Formula; Symmetry; Case; Functional; Remark; Result
monoclinic hafnium(IV) oxide; P21/c; defect pair of F in an interstitial position and F at the O position, lowest-energy structure taken separately for each charge; HSE06; "the supercell may bias an open shell's anisotropy; not checked against measurements"; "lowest principal value of the elastic dipole tensor for q = -1, E_F = E_VBM (positive = expansive) 1.0 eV; intermediate principal value of the elastic dipole tensor (positive = expansive) for charge state -1, Fermi level at the VBM 3.0 eV; largest eigenvalue of the defect force-dipole tensor at charge -1, with the Fermi level at the valence band edge (positive when the defect expands the lattice) 7.9 eV"
indium gallium zinc oxide; P2/m; defect pair of a vacant In site and W at the In position, cations ordered, energetically most favourable configuration at each charge; HSE06; "the supercell may bias an open shell's anisotropy; not checked against measurements"; "lowest principal value of the elastic dipole tensor for q = -1, E_F = E_VBM (positive = expansive) -5.6 eV; intermediate principal value of the elastic dipole tensor (positive = expansive) for charge state -1, Fermi level at the VBM -4.7 eV; largest eigenvalue of the defect force-dipole tensor at charge -1, with the Fermi level at the valence band edge (positive when the defect expands the lattice) 0.7 eV"
HfSiO4; I41/amd; Si on Hf's site, in its lowest form at each charge; HSE06; "the supercell may bias an open shell's anisotropy; not checked against measurements"; "lowest principal value of the elastic dipole tensor for q = -1, E_F = E_VBM (positive = expansive) -0.2 eV; intermediate principal value of the elastic dipole tensor (positive = expansive) for charge state -1, Fermi level at the VBM 4.5 eV; largest eigenvalue of the defect force-dipole tensor at charge -1, with the Fermi level at the valence band edge (positive when the defect expands the lattice) 8.8 eV"
elemental silicon-I; -; Y on a lattice site, lowest-energy structure taken separately for each charge; HSEsol; -; "lowest principal value of the elastic dipole tensor for q = +1, E_F = E_VBM (positive = expansive) 1.9 eV; intermediate principal value of the elastic dipole tensor (positive = expansive) for charge state +1, Fermi level at the VBM 5.4 eV; largest eigenvalue of the defect force-dipole tensor at charge +1, with the Fermi level at the valence band edge (positive when the defect expands the lattice) 10.2 eV"
zinc blende indium monophosphide; -; O in an interstitial position, in the lowest-energy configuration along its migration path; PBEsol; the same calculation in r2SCAN missed its lab check; "P_min (q = 0), lowest principal value of the elastic dipole tensor P_ij (P > 0 for expansion) 2.8 eV; intermediate principal elastic dipole component, charge 0 (sign convention: positive = expansive) 3.1 eV; maximum eigenvalue of the elastic dipole tensor P_ij for q = 0 (positive = expansive) 10.9 eV"
wurtzite GaN; P63mc; B on Ga's site next to interstitial H, in its lowest form at each charge; DD-r2SCAN; not checked against measurements; "lowest principal value of the elastic dipole tensor for q = +1, E_F = E_VBM (positive = expansive) -13.6 eV; intermediate principal value of the elastic dipole tensor (positive = expansive) for charge state +1, Fermi level at the VBM -9.5 eV; largest eigenvalue of the defect force-dipole tensor at charge +1, with the Fermi level at the valence band edge (positive when the defect expands the lattice) 5.5 eV"
w-aluminium nitride; -; nitrogen–aluminum divacancy, lowest-energy structure taken separately for each charge; DD-r2SCAN; not checked against measurements; "lowest principal value of the elastic dipole tensor for q = -2, E_F = E_VBM (positive = expansive) -12.8 eV; intermediate principal value of the elastic dipole tensor (positive = expansive) for charge state -2, Fermi level at the VBM 9.9 eV; largest eigenvalue of the defect force-dipole tensor at charge -2, with the Fermi level at the valence band edge (positive when the defect expands the lattice) 13.0 eV"
4H-carborundum; P63mc; Ca at the Si position, lowest-energy structure taken separately for each charge; r2SCAN; not checked against measurements; "lowest principal value of the elastic dipole tensor for q = -1, E_F = E_VBM (positive = expansive) 18.1 eV; intermediate principal value of the elastic dipole tensor (positive = expansive) for charge state -1, Fermi level at the VBM 20.5 eV; largest eigenvalue of the defect force-dipole tensor at charge -1, with the Fermi level at the valence band edge (positive when the defect expands the lattice) 20.9 eV"
hexagonal La2O3; P-3m1; Zn on La's site, in its lowest form at each charge; DD-r2SCAN; not checked against measurements; "lowest principal value of the elastic dipole tensor for q = -1, E_F = E_VBM (positive = expansive) -5.7 eV; intermediate principal value of the elastic dipole tensor (positive = expansive) for charge state -1, Fermi level at the VBM -5.7 eV; largest eigenvalue of the defect force-dipole tensor at charge -1, with the Fermi level at the valence band edge (positive when the defect expands the lattice) 0.1 eV"
β-trisilicon tetranitride; -; Au at the Si position, lowest-energy structure taken separately for each charge; r2SCAN; "the supercell may bias an open shell's anisotropy; not checked against measurements"; "lowest principal value of the elastic dipole tensor for q = -2, E_F = E_VBM (positive = expansive) 13.9 eV; intermediate principal value of the elastic dipole tensor (positive = expansive) for charge state -2, Fermi level at the VBM 26.4 eV; largest eigenvalue of the defect force-dipole tensor at charge -2, with the Fermi level at the valence band edge (positive when the defect expands the lattice) 30.6 eV"
α-quartz silicon(IV) oxide; P3221; Cu in an interstitial position, lowest-energy structure taken separately for each charge; HSE06; "the supercell may bias an open shell's anisotropy; not checked against measurements"; "lowest principal value of the elastic dipole tensor for q = +2, E_F = E_VBM (positive = expansive) -2.6 eV; intermediate principal value of the elastic dipole tensor (positive = expansive) for charge state +2, Fermi level at the VBM -1.5 eV; largest eigenvalue of the defect force-dipole tensor at charge +2, with the Fermi level at the valence band edge (positive when the defect expands the lattice) 3.3 eV"
corundum (aluminum(III) oxide); -; Cu at the Al position, lowest-energy structure taken separately for each charge; DD-r2SCAN; not checked against measurements; "lowest principal value of the elastic dipole tensor for q = -2, E_F = E_VBM (positive = expansive) 2.7 eV; intermediate principal value of the elastic dipole tensor (positive = expansive) for charge state -2, Fermi level at the VBM 23.2 eV; largest eigenvalue of the defect force-dipole tensor at charge -2, with the Fermi level at the valence band edge (positive when the defect expands the lattice) 23.2 eV"
baddeleyite (zirconium(IV) oxide); -; Mg in an interstitial position, in the lowest-energy configuration along its migration path; r2SCAN; "a rival form or path lies close; not checked against measurements"; "lowest principal value of the elastic dipole tensor for q = +2, E_F = E_VBM (positive = expansive) -2.5 eV; intermediate principal value of the elastic dipole tensor (positive = expansive) for charge state +2, Fermi level at the VBM 9.1 eV; largest eigenvalue of the defect force-dipole tensor at charge +2, with the Fermi level at the valence band edge (positive when the defect expands the lattice) 16.6 eV"
bixbyite In2O3; Ia-3; interstitial Ru, in the lowest form on its migration path; PBEsol; "the supercell may bias an open shell's anisotropy; not checked against measurements"; "lowest principal value of the elastic dipole tensor for q = +2, E_F = E_VBM (positive = expansive) 9.3 eV; intermediate principal value of the elastic dipole tensor (positive = expansive) for charge state +2, Fermi level at the VBM 9.3 eV; largest eigenvalue of the defect force-dipole tensor at charge +2, with the Fermi level at the valence band edge (positive when the defect expands the lattice) 10.5 eV"
anatase (titanium(IV) oxide); -; C in an interstitial position, in the lowest-energy configuration along its migration path; PBEsol; not checked against measurements; "lowest principal value of the elastic dipole tensor for q = +4, E_F = E_VBM (positive = expansive) 16.0 eV; intermediate principal value of the elastic dipole tensor (positive = expansive) for charge state +4, Fermi level at the VBM 17.3 eV; largest eigenvalue of the defect force-dipole tensor at charge +4, with the Fermi level at the valence band edge (positive when the defect expands the lattice) 18.7 eV"
cubic diamond (carbon); -; Si-vacancy complex, lowest-energy structure taken separately for each charge; HSE06; -; "lowest principal value of the elastic dipole tensor for q = -2, E_F = E_VBM (positive = expansive) -24.2 eV; intermediate principal value of the elastic dipole tensor (positive = expansive) for charge state -2, Fermi level at the VBM 25.9 eV; largest eigenvalue of the defect force-dipole tensor at charge -2, with the Fermi level at the valence band edge (positive when the defect expands the lattice) 25.9 eV"